Computed values

reaction Hf(NH)Br2* + H* → Hf(NH)Br* + HBr* on the Hf/N-terminated HfN(100) surface by rev-vdW-DF2 (remark: this method missed its lab check; freeing the products takes more than this barrier; the path's real top is probably higher; only an estimate, as no saddle converged; a reactant or product has no intact minimum) → activation barrier from the separately adsorbed reactants 2.67 eV
reaction Ir(cod)(Cp)* + O* → Ir(Cp)* + cyclo[CH(O)CH2CH2CHCHCH2CH2CH]* on Ir(100), cod: 1,5-cyclooctadiene by optB88-vdW//rev-vdW-DF2 (remark: the same calculation in rev-vdW-DF2 missed its lab check; the path may rise further; only an estimate, as no saddle converged) → activation barrier from the separately adsorbed reactants 1.77 eV